compound; symmetry; system; theory; density of states within about 0.2 eV of the Fermi energy [states/eV per atom]
TiHfGeSi3; C2, monoclinic; (100) slab, 8.6 Å film; GGA-PBE; 0.464